DFT results

Ru2Al3 (I4/mmm), He migration by the interstitial mechanism, at the highest saddle for diffusion in three dimensions, He next to 2 Ru and 2 Al by DFT-r2SCAN → shortest helium-ruthenium distance 1.75 Å, shortest helium-aluminum distance 2.04 Å, distance from He to the nearest ideal Ru lattice site 1.60 Å, He hop length 1.51 Å